DFT results

At the r²SCAN level, cubic perovskite CsCdF3 [Pm-3m] (+1.2% uniaxial strain along [001]) (remark: doubtful) shows a directionally averaged hole effective mass (harmonic mean) of 1.071 m_e. According to rev-vdW-DF2, Ni2Cl3Br [C2/m, monoclinic] has a directionally averaged hole effective mass (harmonic mean) of 1.069 m_e and a maximum site-projected spin moment of 1.425 μB. At the LDA level, ZnSn2MgO4 [P4mm, tetragonal] shows a directionally averaged hole effective mass (harmonic mean) of 1.260 m_e. At the GGA-PBEsol level, NbTaAl2S8 [C2, monoclinic] (biaxially strained by +3% in the (001) plane) (remark: doubtful) shows a directionally averaged hole effective mass (harmonic mean) of 1.127 m_e. At the WC level, TiHfPb2O6 [I4mm, tetragonal] shows a directionally averaged hole effective mass (harmonic mean) of 0.510 m_e. At the PBE+D4 level, Sr2SeSO2 [Cc, monoclinic] (biaxially strained by +3% in the (001) plane) shows a directionally averaged hole effective mass (harmonic mean) of 2.711 m_e, an E_strained − E_unstrained of 10.98 meV/atom and an average in-plane stress (σ_xx + σ_yy)/2 (tensile > 0) of 2.541 GPa. At the GGA-PBE level, cesium thallium trichloride (CsTlCl3) [Fm-3m, cubic] (biaxially strained by -3% in the (001) plane, cell otherwise fixed) shows a directionally averaged hole effective mass (harmonic mean) of 0.518 m_e. According to LDA, Zn2SeTe [P3m1, trigonal] (biaxially strained by -1% in the (10-10) plane) (remark: doubtful: the gap is so narrow that the bands may be inverted) has a directionally averaged hole effective mass (harmonic mean) of 0.149 m_e. According to r²SCAN, Sc2TaVO8 [I-4] (-2% biaxial strain in the (001) plane) (remark: doubtful) has a directionally averaged hole effective mass (harmonic mean) of 2.251 m_e and an E_strained − E_unstrained of 11.64 meV/atom. According to LDA, Ag3InS2 [Ibam] has a directionally averaged hole effective mass (harmonic mean) of 0.176 m_e. At the GGA-PBEsol level, CdMg4O5 [I4/mmm, tetragonal] shows a directionally averaged hole effective mass (harmonic mean) of 0.613 m_e. At the GGA-PBE level, Zn2Ta2O7 [Fd-3m] shows a directionally averaged hole effective mass (harmonic mean) of 1.271 m_e, a polycrystalline shear modulus in the Voigt-Reuss-Hill approximation of 73.03 GPa, an aggregate Young's modulus Y (VRH) of 187.5 GPa, an elastic modulus C11 of 262.1 GPa and an elastic modulus C12 of 85.52 GPa.